EAM (force field) gives NiPtW<sub>2</sub> (P4/mmm, #123) an energy relative to the Pmmm order of -0.905 meV/atom. MACE-MPA-0 (machine-learned potential) predicts that PtPdFe3 (I4mm) has a volume of 13.6 Å³/atom.